Simulation summary

## BiSbTe3 (P21/m), -1% biaxial strain in the (001) plane
HSE03 results
calculated band-gap energy: 0.4 eV

## hexagonal Na3P (P63/mmc)
PBE0 results
calculated band-gap energy: 1.8 eV

## ordered CuIn0.5Ga0.5O2 (P-3m1, trigonal)
GW (G₀W₀@PBEsol) results
calculated band-gap energy: 1.4 eV

## GaAlS3 (Cm, monoclinic)
PW91 results
calculated band-gap energy: 1.2 eV

## ordered In0.5Ga0.5Se (R3m, rhombohedral)
GW (G₀W₀@PBE) results
calculated band-gap energy: 1.1 eV

## ordered Ba0.5Sr0.5TiO3 (P4mm, tetragonal)
DFT (PBE) results
calculated band-gap energy: 1.9 eV
experiment: Ba0.5Sr0.5TiO3 (alloy, Pm-3m): optical gap = 3.96 eV (film)

## rock-salt PbSe (Fm-3m, cubic)
LAK results
calculated band-gap energy: 1.2 eV
experiment: band gap = 0.26 eV (halite, 298 K)

## zinc-blende AlAs (F-43m)
r2SCAN meta-GGA results
calculated band-gap energy: 1.8 eV
experiment: band gap = 2.16 eV (cubic, indirect)

## AgCu2Al2 (R3m)
r2SCAN meta-GGA results
calculated band-gap energy: 0.0 eV

## ordered Cd0.5Mg0.5S0.75Te0.25 (Pmmm, orthorhombic), under 2 GPa
AM05 results
calculated band-gap energy: 0.0 eV

## WMoSSe3 (P3m1), -3% biaxial strain in the (0001) plane
HSE06@PBE results
calculated band-gap energy: 1.0 eV

## Ge2VBiS5 (P3m1), at 6 GPa
HSEsol results
remark: doubtful: the step to a band edge, which was taken from another method's bands, may not hold here
calculated band-gap energy: 0.3 eV

## TaMoW2 (F-43m, cubic), constrained to the TaNbW2 lattice
DFT (PBEsol) results
calculated band-gap energy: 0.0 eV

## Re2Cr (P-3m1, trigonal), -1.2% (10-10) biaxial strain
r2SCAN meta-GGA results
calculated band-gap energy: 0.0 eV

## HfZrO4 (P-4m2), +6.75% shear strain between [001] and [110]
PBE0 results
calculated band-gap energy: 6.7 eV

## Li2NiIn (F-43m, cubic), -1.2% (111) biaxial strain
DFT-LDA results
calculated band-gap energy: 0.0 eV